Computed values

With TASK, we obtain for H_i point defect near the interface of a-Al2O3 on a-In3GaZn2O8 (0.5 Å into the amorphous In3GaZn2O8 from interface 1, bonded to 1 O at charge +1, bonded to 1 Ga + 1 Zn at charge -1) (remark: one site in one model; one charge is only metastable; the same calculation in HSE06 missed its lab check) a transition level above valence band of amorphous In3GaZn2O8 (+1/0) of 5.02 eV and a transition level above valence band of amorphous In3GaZn2O8 (+1/-1) of 3.04 eV.